DFT results

| Compound | Space group | Case | Theory | Surface energy γ [J/m²] |
|---|---|---|---|---|
| Ca₂SbCl | No. 156 | (112̄0) surface plane, 4.6 Å film | PET-OMAD-S (machine-learned potential) | 0.43 |